[hybrid DFT (HSE06)] ZnCd5S3Te3 [Cm], indium dopant on a cadmium site (site 2 of 5), substituted fraction x = 1/15: calculated widest gap in the density of states around E_F = 1.106 eV, calculated energy separation between the highest filled and lowest empty states = 0.000 eV
[DFT-LDA] (1 1 0) IrV2Te6 surface [C2/m], 7.7 Å thick layer: net magnetization = 0.24 Bohr magnetons per atom
[hybrid DFT (HSE06)] Al2AgCo [Cmme]: heat of formation = -0.09 eV per atom
[DFT (PBEsol)] Pt2Ir4Mo5W [Pmm2], neutral molybdenum vacancy defect (site 1 of 5), 48-atom simulation cell: density of states N(E) averaged over approximately E_F ± 0.4 eV = 0.708 states/eV per atom
[optPBE-vdW] (1 1 0) Cu3TlSe2 surface [C2/m], 11.1 Å thick layer: ionization energy = 4.34 eV
[hybrid DFT (HSE06)] SrMgS2O8 [R-3]: calculated widest gap in the density of states around E_F = 8.110 eV, calculated energy separation between the highest filled and lowest empty states = 8.110 eV
[r2SCAN+D3(BJ)] Mo3W2Se10 [Cm], freestanding sheet, 2 monolayers: cleaving energy = 0.48 J/m²
[BLYP] IrAl3 [P63/mmc]: density of states N(E) averaged over approximately E_F ± 0.4 eV = 0.232 states/eV per atom
[DFT-LDA] Bi2AsS [R-3m]: calculated bandgap energy = 0.00 eV
[PBE0] TiCsTeSe [Cc]: G_Hill = 5.07 GPa, Young's modulus E in the Hill approximation = 13.28 GPa, highest Γ-point phonon frequency of the simulation cell = 345.9 cm-1, largest single-site spin moment (m_max) = 0.906 μ_B, mixing enthalpy with respect to C2/c CsTiTe2 and C2/c CsTiSe2 = 2.596 meV per atom, VRH Poisson's ratio = 0.309
[rev-vdW-DF2] SnRhZr6 [Pm-3]: density of states N(E) averaged over approximately E_F ± 0.4 eV = 1.128 states/eV per atom
[rVV10] ScAgP2Se6 [P-31c], sheet, 3 layers: ionization energy = 5.75 eV
[hybrid DFT (HSE06)] SrZnSb2 [P4/nmm] (remark: doubtful): density of states N(E) averaged over approximately E_F ± 0.4 eV = 0.111 states/eV per atom
[DFT (r2SCAN)] (1 1 0) Ag4AuBa5 surface [P4/mmm], 11.3 Å thick layer: density of states N(E) averaged over approximately E_F ± 0.2 eV = 0.998 states/eV per atom
[SevenNet-l3i5 (machine-learned potential)] HfSc2MgN4 [P2/m], neutral hafnium vacancy defect, 32-atom simulation cell, with respect to the elemental phases: defect formation energy = 9.81 eV
[hybrid DFT (HSE06)] Ru4MoTi5 [P4/mmm] (remark: doubtful: it includes the strain energy of another functional's geometry): heat of formation = -0.81 eV per atom
[DFT (r2SCAN)] SnAu3In [Pmmn]: heat of formation = -0.15 eV per atom
[DFT-LDA] Sn3In5Au4Pd2 [P1]: calculated bandgap energy = 0.00 eV
[rVV10] BiScO4 [P2/c]: calculated bandgap energy = 1.29 eV
[DFT (PBEsol)] La2C2N4O [C2/c], strontium dopant on a lanthanum site, substituted fraction x = 1/8: calculated widest gap in the density of states around E_F = 3.354 eV, calculated energy separation between the highest filled and lowest empty states = 0.000 eV
[hybrid DFT (HSE06)] β-YPS [C2/m], manganese dopant on an yttrium site, substituted fraction x = 1/6: substitution energy E_sub = 5.91 eV
[optPBE-vdW] GeSbF5 [P1], As substituting for Sb (site 2 of 2), 1 in 4: calculated widest gap in the density of states around E_F = 4.429 eV, calculated energy separation between the highest filled and lowest empty states = 4.429 eV
[DFT (r2SCAN)] In4AgZr5 [P4/mmm], germanium dopant on an indium site (site 1 of 2), substituted fraction x = 1/16: a-axis lattice constant = 3.132 Å, c = 21.71 Å, doped-site bond distance d_avg, averaged over the 12 nearest neighbours = 3.090 Å, atomic volume change ΔΩ/Ω_0 = -0.807 %
[r2SCAN+rVV10] Ni2AuCu8 [C2/m] (remark: doubtful: it includes the strain energy of another functional's geometry): heat of formation = 0.02 eV per atom